Computed values

| crystal | symmetry | system | theory | remark | computed surface bandgap E$_{g}$ [eV] |
|---|---|---|---|---|---|
| PbTi$_{3}$O$_{7}$ | P2$_{1}$/m, No. 11 | (101) facet, top layer O, then Ti | r2SCAN | - | 2.36 |
| ordered CdTe$_{0.8}$S$_{0.2}$ | R3m, No. 160 | (11$\bar{2}$0) facet, top layer Cd$_{5}$Te$_{4}$S, then Cd$_{5}$Te$_{4}$S | r2SCAN+rVV10 | - | 0.70 |
| Tl2Fe3S4 | Ibam | (101) surface, ending in S over S | r2SCAN | - | 0.18 |
| Cs$_{3}$Cr$_{2}$Cl$_{9}$ | P6$_{3}$/mmc, No. 194 | (10$\bar{1}$1) facet, top layer Cl, then Cs | r2SCAN+U+rVV10 | - | 2.19 |
| Y$_{4}$C$_{3}$ | I$\bar{4}$3d, No. 220 | (100) facet, top layer a half layer of C, then 2 Y | r2SCAN | - | 0.00 |
| DyP5 | P21/m | (010) surface, ending in half a plane of DyP over P | r2SCAN | 4f levels left out | 0.30 |
| Ca2WO5 | C2 | (001) surface, ending in O over Ca | r2SCAN | - | 3.76 |
| Ca2SbF | Cmce | (001) surface, ending in Sb over Ca | r2SCAN+rVV10 | - | 0.68 |
| KSmS$_{2}$ | R$\bar{3}$m, No. 166 | (10$\bar{1}$1) facet, top layer a half layer of K, then S | r2SCAN+rVV10 | 4f levels left out | 2.35 |
| copper molybdate-III | P$\bar{1}$, No. 2 | (001) facet, top layer O, then O and Mo | r2SCAN | - | 1.24 |
| Ba$_{3}$Zr$_{2}$S$_{7}$ | I4/mmm, No. 139 | (100) facet, top layer Ba$_{3}$Zr$_{2}$S$_{7}$, then Ba$_{3}$Zr$_{2}$S$_{7}$ | r2SCAN+rVV10 | - | 0.34 |
| Mg$_{2}$Ge$_{3}$O$_{8}$ | C2/m, No. 12 | (110) facet, top layer O, then O and Mg | r2SCAN | - | 3.25 |
| K$_{2}$(OH)Br | P2$_{1}$/m, No. 11 | (100) facet, top layer H, then Br | r2SCAN | - | 4.29 |
| RbTaV$_{2}$O$_{8}$ | Pnma, No. 62 | (100) facet, top layer O, then 2 O | r2SCAN | - | 2.22 |
| Ni$_{3}$Fe$_{4}$(PO$_{4}$)$_{6}$ | P$\bar{1}$, No. 2 | (010) facet, top layer a half layer of O, then a half layer of O and FeO | r2SCAN+U | - | 2.25 |
| Sr$_{3}$BiP | Pnma, No. 62 | (100) facet, top layer 2 Sr, then Bi | r2SCAN+rVV10 | - | 0.86 |
| M'-dysprosium tantalate | - | (11$\bar{1}$) facet, top layer O, then 2 O | r2SCAN | 4f levels left out | 4.30 |
| tin monosulfide (SnS) | Cmc2$_{1}$, No. 36 | (130) facet, top layer S, then Sn | r2SCAN+rVV10 | - | 1.09 |
| SrZn$_{2}$F$_{6}$ | C2/m, No. 12 | (110) facet, top layer F, then F and Zn | r2SCAN | - | 5.18 |
| Ga$_{2}$Al$_{4}$O$_{9}$ | P$\bar{3}$c1, No. 165 | (10$\bar{1}$0) facet, top layer O, then Al$_{2}$O$_{2}$ | r2SCAN | - | 4.23 |
| K$_{3}$SbSe$_{3}$ | P2$_{1}$3, No. 198 | (110) facet, top layer K, then Se and 2 Se | r2SCAN+rVV10 | - | 2.52 |
| CaY2Se2S2 | P2/m | (001) surface, ending in half a plane of Ca over Se | r2SCAN+rVV10 | - | 1.81 |
| GeSiS$_{3}$ | P2$_{1}$/c, No. 14 | (010) facet, top layer S, then Ge | r2SCAN+rVV10 | - | 2.33 |
| lithium orthotantalate (Li$_{3}$TaO$_{4}$) | Pmn2$_{1}$, No. 31 | (110) facet, top layer Li, then O and Li | r2SCAN | - | 5.86 |
| ordered Ga$_{0.875}$Al$_{0.125}$P | F$\bar{4}$3m, No. 216 | (100) facet, top layer a half layer of Ga, then 4 P | r2SCAN | - | 1.25 |
| Tl2MnF5·H2O | Cmcm | (010) surface, ending in 2 F over 2 Tl | r2SCAN+U+rVV10 | - | 2.08 |
| rhombohedral LaFeO3 | R-3c | (11-20) surface, ending in 2 O over O | r2SCAN+U | - | 2.60 |
| CaFeF5 | P21/c | (10-4) surface, ending in 2 F over CaFeF | r2SCAN+U | - | 3.48 |
| K$_{2}$NaMoF$_{6}$ | Fm$\bar{3}$m, No. 225 | (110) facet, top layer 2 F, then K$_{2}$NaMoF$_{2}$ | r2SCAN+U | - | 3.44 |
| La2ScAlS6(001) slab | P21/c, monoclinic | a half layer of La2S2 termination above 2 S, ScAl, 2 S and La2S2 | r2SCAN | - | 2.20 |
| Ag$_{2}$Ga$_{2}$Te$_{3}$S | C2, No. 5 | (001) facet, top layer a half layer of Te, then Ag | r2SCAN+rVV10 | - | 0.55 |
| LaCrO3 | R-3c | (11-20) surface, ending in 2 O over O | r2SCAN+U | - | 2.28 |